We ran rev-vdW-DF2 on an ordered monolayer of the thiol C12H26S (R-SH → RS* + ½ H2, R = dodecyl) on bare Re(0001) (5.08 molecules per nm², 1 per cell) and found that its N<sub>gauche</sub> in the tails is 0 per cell, its mean number of surface anchoring bonds is 3 per molecule and its average S–Re bond length (molecule–surface) is 2.57 Å.